{"compound": "TiV2Si2C5", "space_group": "R3m", "system": "on the lattice of TiMo2Si2C5", "method": "DFT-PBE", "total magnetic moment per atom [μB per atom]": 0.0}